Simulation summary

When Hg₂SnGeP₄ (I4̄, tetragonal) is calculated with DFT-PBEsol (remark: without LO-TO splitting), the ω_max(Γ) is 358 cm-1.